First-principles data

optB88-vdW+SOC gives Al2CrMn3B4 (Cm, No. 8) (remark: doubtful: it includes the strain energy of another functional's geometry) an energy of mixing from Mn2AlB2 and Cr2AlB2 in the Cmmm structure of -2.73 meV/atom.